First-principles data

amorphous ternary oxide containing indium and zinc in a mole ratio of 5 to 1, O atom (of those within 4 Å) whose 1s level changes most at an O vacancy holding one H (charge -1; with two electrons trapped on metals) by r2SCAN ΔSCF (remark: not checked against measurements; a learned potential made the glass; most sites may ionize in a larger cell; some sites aren't minima in HSE06; most sites are probably less stable than at charge +1) => O 1s ΔBE spread (1σ over 13 sites) 0.30 eV
Ga adsorbed on free-standing single-layer 2H-WSe₂ by rev-vdW-DF2 (remark: such values missed their lab check) => E(0/+1) - E_VBM 1.07 eV, E_CBM - E(0/+1) 0.53 eV, vacuum-aligned ε(+1/0) -4.24 eV, E(−1/0) - E_VBM 1.82 eV, E_CBM - E(−1/0) -0.22 eV, vacuum-aligned ε(0/-1) -3.50 eV
Cu [Fm-3m], randomly placed Nb atoms on Cu sites, 5.8 per 100 lattice sites by LDA on PBEsol geometries => N(E_F) 0.41 states/(eV atom)
3C-SiC [F-43m], C on Si's site next to interstitial H, 3C polytype, charge +1, C3v symmetry, local vibrational mode: the 4th highest of 4, mostly of atoms other than the defect's H and C, in a phonon gap by r²SCAN (remark: its lab check passed, but had no case like this) => harmonic vibrational wavenumber 663 1/cm, harmonic vibrational wavenumber after ¹²C → ¹³C isotopic substitution of the defect's C 662 1/cm
isolated Pd atom on TiN(111) capped with a complete layer of O on the lattice sites of the next N layer by transition-state theory on rev-vdW-DF2 with r2SCAN+rVV10's prefactor (remark: the same calculation in r2SCAN+rVV10 missed its lab check on barriers; an idealized termination; only a scale, as the barrier is under 3 kT) => adatom hop rate per path along the easy diffusion direction at 400 °C 8.3e+10 s⁻¹
gaseous Hf(OiPr), name: isopropoxohafnium by G0W0@ωB97X-D3(BJ)//ωB97X-D3(BJ) (remark: not checked against measurements) => IE of occupied level 13, numbered from the top with degenerate levels merged 24.6 eV, IE of occupied level 14, numbered from the top with degenerate levels merged 30.3 eV, IE of occupied level 15, numbered from the top with degenerate levels merged 39.8 eV
TaAl3 [I4/mmm], D022 structure, in tension along [101], other stresses relaxed by r²SCAN (remark: not checked against measurements) => engineering tensile strain at peak stress 15 %
initially bare ZrN(100), after replacing 4.8 N per nm² by 3 Cl each, removal of one surface atom as ZrCl4(g), 0.84 nm² surface cell by r2SCAN+rVV10 (remark: not checked against measurements; a rebuilt layer, which a real surface needn't reach; an upper bound) => E_rem, lowest value among the sites found, any ligands sourced from the surface 2.39 eV